DFT results

According to ωB97M-V//r²SCAN+rVV10, the reaction AsH3(g) + H* → AsH2* + H2(g) (exchange with a surface group; the two bonds swap partners) at a surface Si atom that is rebonded to a step on H-terminated Si(001)-(2×1) with rebonded SB steps (4.73 nm² cell) (remark: not checked against measurements) has an adsorption energy of the reactant before it reacts (negative values mean binding) of -0.33 eV, a reaction energy from separated reactants to separated products of -0.34 eV, a reaction energy excluding product desorption (separated reactants to adsorbed products) of -0.42 eV and a product desorption energy of 0.07 eV.

At the RPBE//r²SCAN+rVV10 level, the reaction O-H* + VOCl3 → O-VOCl2* + HCl (first ligand exchange) on α-cristobalite SiO2(101) with 4.9 single silanols per nm² (1.63 nm² cell) (remark: not checked against measurements) shows an adsorption energy of the reactant before it reacts (negative values mean binding) of 0.43 eV, a reaction energy from separated reactants to separated products of 0.19 eV, a ΔE_rxn from the separated reactants to the separated products, at the most favourable site found of 0.09 eV, a reaction energy excluding product desorption (separated reactants to adsorbed products) of 0.15 eV and a product desorption energy of 0.04 eV.